First-principles data

LaCuGa in Pnma / DFT-r2SCAN / magnetization M: 0.00 μ_B/atom
TiVCoB2 in Cmmm / DFT-r2SCAN / magnetization M: 0.38 μ_B/atom